Calculated properties

Q: What does GGA-PBEsol give for MgNaAs [#129] (-1.5% uniaxial strain along [100], other dimensions held)?
A: The energy difference ΔE with respect to the unstrained lattice is 1.558 meV per atom and the uniaxial stress (tension positive) is -1.246 GPa.

Experiment gives unstrained SiC (4H, P63mc) a band gap of 3.26 eV (300 K).
Q: What does GW (G0W0 from PBE) give for 4H-SiC [P63mc] (+1.5% biaxial strain in the (0001) plane, other dimensions held)?
A: The calculated band gap Eg is 3.0 eV.

Q: What does GGA-PBE give for Ni₄SiGe₃ [#6]?
A: The electronic density of states near the Fermi level (within about 0.2 eV) is 0.289 states/eV per atom.

Q: What does GGA-PBEsol give for Si2GeN4 [P21/m] (+2% uniaxial strain along [100]) (remark: doubtful)?
A: The electron effective mass is 0.43 m_e.

Q: What does GGA-PBEsol give for Pt₃Co₃Fe₂ [#115]?
A: The magnetization M is 1.5 μB/atom.

Task: estimate the PET-OMAD-S (machine-learned potential) result for Y2Ru3Ni [R-3m] (+3% biaxial strain in the (11-20) plane, other dimensions held).
Answer: energy difference ΔE with respect to the unstrained lattice 28.50 meV per atom and mean in-plane stress (negative in compression) 8.499 GPa

Q: What does r²SCAN give for half-Heusler yttrium palladium bismuthide [#216]?
A: The Poisson's ratio (Hill) is 0.292, the vL (polycrystal) is 3.977 km/s, the transverse wave speed cT in a polycrystalline solid is 2.155 km/s and the Debye temperature derived from elastic moduli is 245.1 K.

Q: What does r2SCAN+D3(BJ) give for InBN₂ [#115]?
A: The Hill shear modulus is 115.5 GPa, the E_Hill is 296.1 GPa, the elastic constant C11 is 405.5 GPa, the elastic constant C12 is 79.36 GPa and the elastic constant C13 is 158.6 GPa.